crystal & system & functional & remark & quadrupole coupling C_Q of ¹¹⁵In [MHz] & field-gradient asymmetry η \\
\hline
a-In-Zn-O (cation ratio In:Zn = 5:1) & In atom (with a share of the trapped electrons; neighbours O at 2.14, 2.18, 2.26 and 2.28 Å; nearest metal In at 2.90 Å; 1.95 Å from the defect) at an O vacancy (charge 0; the missing O was bonded to 4 In; nearest metals In at 1.9 Å, In at 1.9 Å, In at 2.3 Å, In at 2.4 Å and In at 3.8 Å) & LAK on r²SCAN geometries & such values missed their lab check, which had only other elements; a learned potential made the glass; it may ionize in a larger cell; the sign means little, as η is near 1 & -179 & 0.95 \\
amorphous In-Ga oxide (In:Ga = 2:1) & In atom (bonded to 4 O; to 5 O without the defect; 2.53 Å from the defect) at an O vacancy holding one H (charge +1; as H on metal; the missing O was bonded to 4 In; nearest metals In at 2.2 Å, In at 2.2 Å, In at 2.5 Å, In at 2.6 Å and Ga at 3.6 Å) & DFT (r2SCAN) & such values missed their lab check, which had only other elements; a learned potential made the glass; the sign means little, as η is near 1 & 263 & 0.98 \\
a-In-Zn-O (cation ratio In:Zn = 2:1) & In atom (bonded to 5 O; 2.73 Å from the defect) at an O vacancy holding one H (charge +1; as H on metal; the missing O was bonded to 3 In and 1 Zn; nearest metals In at 2.1 Å, Zn at 2.4 Å, In at 2.6 Å, In at 2.7 Å and In at 3.0 Å) & DFT (r2SCAN) & such values missed their lab check, which had only other elements; a learned potential made the glass; includes a lasting rearrangement of the glass & -353 & 0.09 \\